Formula; Symmetry; Method; Energy relative to the C2221 phase [meV per atom]
TaY3O7; Cmcm; GGA-PBE; 4.32
alpha-cristobalite SiO2; -; Vashishta (force field); -14.88